[r²SCAN on HSE06 geometries] wurtzite GaN (P63mc), Mg on Ga's site next to Mn on Ga's site, charge -1, spin 2, about Cs symmetry, nucleus: Ga with 4 N at 1.92 to 1.96 Å, 3.21 Å from the atom with the most spin, mean of 2 alike: ⁶⁹Ga quadrupole coupling constant = -10.6 MHz, atomic spin population (Voronoi partitioning) = 0.009 electrons
[PBEsol on HSE06 geometries] beta-gallia, defect pair of a Be-for-Ga substitution and an O-site vacancy, charge 0, spin 1/2, on the Ga site with 4 O at a mean 1.84 Å and the O site with 3 Ga at a mean 1.91 Å, about Cs symmetry, nucleus: Ga with 4 O at 1.83 to 1.88 Å, 3.42 Å from the atom with the most spin (remark: this charge is never the stable one): ⁶⁹Ga quadrupole coupling constant = 17.2 MHz, atomic spin population (Voronoi partitioning) = 0.016 electrons